Simulation summary

formula & space group & system & theory & result & measured \\
\hline
monoclinic SBrCl$_{3}$ & Pc, No. 7 & - & r2SCAN+rVV10 & ρ 2.73 g/cm^3; formation energy with respect to competing phases 47 meV per atom; cohesive energy (E$_{coh}$) 1.92 eV/atom & - \\
tetragonal Sr$_{4}$Ti$_{5}$P$_{2}$O$_{9}$ & P4/mmm, No. 123 & - & r²SCAN & ρ 4.83 g/cm^3; formation energy with respect to competing phases 17 meV per atom; cohesive energy (E$_{coh}$) 6.04 eV/atom; N(E$_{F}$) 0.29 per eV per atom & - \\
rhombohedral CsSbCl$_{6}$ & R$\bar{3}$, No. 148 & - & r2SCAN+rVV10 & ρ 3.36 g/cm^3; formation energy with respect to competing phases 14 meV per atom; cohesive energy (E$_{coh}$) 2.81 eV/atom & - \\
tetragonal Na$_{2}$TiNiH$_{6}$ & P4mm, No. 99 & - & r2SCAN+rVV10 & ρ 3.07 g/cm^3; formation energy with respect to competing phases 64 meV per atom; cohesive energy (E$_{coh}$) 2.90 eV/atom; N(E$_{F}$) 0.13 per eV per atom & - \\
monoclinic KN$_{3}$ & C2/m, No. 12 & - & r²SCAN & ρ 2.02 g/cm^3; formation energy with respect to competing phases 23 meV per atom; cohesive energy (E$_{coh}$) 3.97 eV/atom & KN3 (I4/mcm): density = 2.038 g/cm³ \\
tetragonal Sr$_{2}$GaTaN$_{4}$ & I$\bar{4}$, No. 82 & - & GGA-PBE & ρ 6.12 g/cm^3; formation energy with respect to competing phases 95 meV per atom; cohesive energy (E$_{coh}$) 5.26 eV/atom & - \\
Na2HfF6 & P-31m & - & GGA-PBEsol & ρ 4.46 g/cm^3 & - \\
orthorhombic La$_{2}$NCl$_{3}$ & Ibam, No. 72 & - & r²SCAN & ρ 4.46 g/cm^3; formation energy with respect to competing phases -76 meV per atom; cohesive energy (E$_{coh}$) 5.31 eV/atom & - \\
orthorhombic RbLiMo$_{3}$O$_{10}$ & Pmma, No. 51 & - & r²SCAN & ρ 4.16 g/cm^3; cohesive energy (E$_{coh}$) 5.35 eV/atom & - \\
monoclinic PdAsP & Cc, No. 9 & - & r2SCAN+rVV10 & ρ 6.48 g/cm^3; formation energy with respect to competing phases 38 meV per atom; cohesive energy (E$_{coh}$) 4.07 eV/atom & - \\
orthorhombic K$_{6}$Au$_{3}$S$_{2}$ & Immm, No. 71 & - & r²SCAN & ρ 4.32 g/cm^3; formation energy with respect to competing phases 51 meV per atom; cohesive energy (E$_{coh}$) 2.74 eV/atom; N(E$_{F}$) 0.13 per eV per atom & - \\
rhombohedral CsGeI$_{3}$ & - & - & r2SCAN+rVV10 & ρ 4.63 g/cm^3; formation energy with respect to competing phases -14 meV per atom; cohesive energy (E$_{coh}$) 2.77 eV/atom & - \\
NiAlSi2 & P3m1 & - & r²SCAN & ρ 3.83 g/cm^3; formation energy with respect to competing phases 24 meV per atom; cohesive energy (E$_{coh}$) 4.77 eV/atom; N(E$_{F}$) 0.26 per eV per atom & - \\
cubic K$_{2}$Na(BF$_{4}$)$_{3}$ & P2$_{1}$3, No. 198 & - & r2SCAN+rVV10 & ρ 2.18 g/cm^3; formation energy with respect to competing phases 47 meV per atom; cohesive energy (E$_{coh}$) 5.02 eV/atom & - \\
MgZn2-type ZrOs$_{2}$ & - & - & r²SCAN & ρ 15.60 g/cm^3; formation energy with respect to competing phases -10 meV per atom; cohesive energy (E$_{coh}$) 7.74 eV/atom; N(E$_{F}$) 0.80 per eV per atom & - \\
triclinic LiAs$_{3}$O$_{4}$Cl$_{2}$ & P1, No. 1 & - & r²SCAN & ρ 3.66 g/cm^3; formation energy with respect to competing phases 37 meV per atom; cohesive energy (E$_{coh}$) 3.75 eV/atom & - \\
hexagonal AlB$_{2}$ & P6/mmm, No. 191 & - & r²SCAN & ρ 3.17 g/cm^3; N(E$_{F}$) 0.12 per eV per atom & density = 3.19 g/cm³ (hexagonal, X-ray) \\
Zn5SbTe3Br & P1 & - & r2SCAN+rVV10 & ρ 5.39 g/cm^3; formation energy with respect to competing phases 38 meV per atom; cohesive energy (E$_{coh}$) 2.47 eV/atom & - \\
AuAlTe2 & I-42d & no spin & r2SCAN+rVV10 & ρ 6.73 g/cm^3; cohesive energy (E$_{coh}$) 3.44 eV/atom & - \\
hexagonal CsSnSb & P6$_{3}$mc, No. 186 & - & r²SCAN & ρ 4.94 g/cm^3; formation energy with respect to competing phases -2 meV per atom; cohesive energy (E$_{coh}$) 2.61 eV/atom & - \\
tetragonal Na$_{4}$PtAu & I422, No. 97 & - & GGA-PBEsol & ρ 5.70 g/cm^3; N(E$_{F}$) 0.30 per eV per atom & - \\
hexagonal KMo$_{3}$Se$_{3}$ & P6$_{3}$/m, No. 176 & - & r2SCAN+rVV10 & ρ 5.92 g/cm^3; formation energy with respect to competing phases -114 meV per atom; cohesive energy (E$_{coh}$) 4.69 eV/atom & - \\
cubic Sr$_{2}$Pd & Pa$\bar{3}$, No. 205 & - & r²SCAN & ρ 4.33 g/cm^3; formation energy with respect to competing phases 32 meV per atom; cohesive energy (E$_{coh}$) 2.99 eV/atom; N(E$_{F}$) 0.37 per eV per atom & - \\
alpha-LiAlO$_{2}$ & - & - & r²SCAN & ρ 3.42 g/cm^3; formation energy with respect to competing phases -83 meV per atom; cohesive energy (E$_{coh}$) 5.68 eV/atom & density = 3.401 g/cm³ (α) \\
tetragonal HgSiSe$_{3}$ & I$\bar{4}$2d, No. 122 & - & r2SCAN+rVV10 & ρ 5.83 g/cm^3; formation energy with respect to competing phases 31 meV per atom; cohesive energy (E$_{coh}$) 3.11 eV/atom & - \\
MS2-LiB & - & - & r²SCAN & ρ 1.29 g/cm^3; formation energy with respect to competing phases 41 meV per atom; cohesive energy (E$_{coh}$) 4.08 eV/atom; N(E$_{F}$) 0.15 per eV per atom & - \\
tetragonal BaFeO$_{2}$F & P4/mmm, No. 123 & - & r²SCAN & ρ 6.15 g/cm^3; formation energy with respect to competing phases 127 meV per atom; cohesive energy (E$_{coh}$) 5.29 eV/atom & - \\
AuBrCl2 & C2/m & - & rev-vdW-DF2 & ρ 5.08 g/cm^3; formation energy with respect to competing phases 10 meV per atom & - \\
tetragonal Y$_{3}$Ni$_{4}$B$_{4}$C$_{3}$ & I4/mmm, No. 139 & - & r2SCAN+rVV10 & ρ 6.05 g/cm^3; formation energy with respect to competing phases 1 meV per atom; cohesive energy (E$_{coh}$) 6.38 eV/atom; N(E$_{F}$) 0.28 per eV per atom & - \\
orthorhombic Ta$_{3}$B$_{4}$ & Immm, No. 71 & - & r²SCAN & ρ 13.49 g/cm^3; formation energy with respect to competing phases -6 meV per atom; cohesive energy (E$_{coh}$) 7.77 eV/atom; N(E$_{F}$) 0.24 per eV per atom & density = 13.6 g/cm³ (given as specific gravity) \\
TiPd8 & I4/mmm & - & r²SCAN & ρ 11.19 g/cm^3; formation energy with respect to competing phases -18 meV per atom; cohesive energy (E$_{coh}$) 4.52 eV/atom; N(E$_{F}$) 0.90 per eV per atom & - \\
scheelite-type HfGeO$_{4}$ & - & - & r²SCAN & ρ 8.44 g/cm^3; formation energy with respect to competing phases -18 meV per atom; cohesive energy (E$_{coh}$) 6.43 eV/atom & - \\